Computed values

With PBEsol + Landauer transport, we obtain for W at the Σ9 (221)[1-10] symmetric tilt grain boundary in bcc Mo (substituting for Mo, 3.36 solute atoms per nm²) (remark: the same calculation in r2SCAN missed its lab check on pure metals' clean boundaries; the solute hardly binds there; the solute's site lies off the boundary plane; may not be converged) a specific resistance added to the clean boundary's of 0.001 fΩ m², a specific resistance of 0.846 fΩ m², a mean electron reflection probability of 51.2 % and a Landauer conductance per area of 0.6044 ×10¹⁵ S/m².
Calculations on the band of the bend of OH bonded to Si (mixed with the Si-O stretch of OH bonded to Si; motion of the slab's own bonds; the 3rd highest in wavenumber of 3 such; one mode per cell) at the reacting site before the step (O)2Hf(NEtMe)2* + H2O → (O)2Hf(NEtMe)(OH)* + HNEtMe (earlier: Hf(NEtMe)4 binds at O-H and loses NEtMe as HNEtMe, then the grafted group loses NEtMe as HNEtMe to another O-H) on amorphous SiO2 with 4.1 OH per nm² (1.5 nm² cell) with rev-vdW-DF2 (remark: not checked against measurements; one small patch, and a learned potential made the glass; less sure, as it couples to atoms that were held) yield an infrared intensity (per cell, field normal to the surface) of 5.4 km/mol.
With harmonic transition-state theory on RPBE//rev-vdW-DF2, we obtain for the reaction Ir(MeCp)(cod)* → Ir(cyclo[C(CH2)CHCHCHCH])(cod)* + H* on Ir(211) (cod: 1,5-cyclooctadiene) (remark: an adsorbate's ring lies on the surface, and has nearly left its metal) a log10 of the forward rate constant in s⁻¹ (200 °C) of 7.5, a log10 of the forward rate constant in s⁻¹ (300 °C) of 8.4, a log10 of the forward rate constant in s⁻¹ (400 °C) of 9.1 and a log10 of the backward rate constant in s⁻¹ (300 °C, per site at unit coverages) of 1.1.
Calculations on hafnium at the aluminum position (HfAl) in GaAlSb$_{2}$ (space group P-4m2) (ordered alloy) with HSE (remark: this method missed its lab check) yield a highest stable charge of 1 e and a lowest stable charge of 0.00 e.